{"compound": "low-density a-InGaZnO4 (ρ = 5.24 g/cm³)", "system": "H atom (of a hydroxyl; nearest O at 0.969 and 2.64 Å; its O has Zn at 1.95 Å (which has 4 O), Zn at 2.07 Å (4 O), In at 2.35 Å (6 O)) at interstitial H (charge +1; as a hydroxyl; nearest metals Zn at 2.4 Å, Zn at 2.5 Å, In at 2.7 Å, Ga at 3.5 Å and In at 3.6 Å)", "method": "DFT-r2SCAN", "remark": "such values missed their lab check, which had only other elements; a learned potential made the glass", "²H quadrupolar coupling constant (C_Q) [MHz]": 0.295, "asymmetry ηQ of the quadrupole coupling tensor": 0.02}